formula, symmetry, case, functional, remark, result
NaNbS2, P63/mmc, +3% biaxial strain in the (10-10) plane, PBE, -, conduction-band effective mass 0.55 m₀
ordered Ga0.75Al0.25As, #8, +4.5% uniaxial strain along [001], PBEsol, doubtful, energy difference ΔE with respect to the unstrained lattice 12.80 meV per atom
rock-salt CdS, Fm-3m, -, PET-OMAD-S (machine-learned potential), -, ΔE relative to the ZB phase 87.30 meV per atom
LiSbS2, #166, +1% uniaxial strain along [11-20], PET-OMat-S+D3(BJ) (machine-learned potential), -, "energy difference ΔE with respect to the unstrained lattice 0.455 meV per atom; σ (uniaxial, tension positive) 0.764 GPa"